According to GGA-PBEsol, tetragonal Fe<sub>2</sub>CuAlC in #123 (remark: without LO-TO splitting) has an ω<sub>max</sub>(Γ) of 716 cm⁻¹.

When ZnS (F-43m) is measured, the band gap is 3.6 eV (β, 0 K). At the HSE level, zinc-blende ZnS in #216 shows a calculated E<sub>g</sub> of 3.3 eV.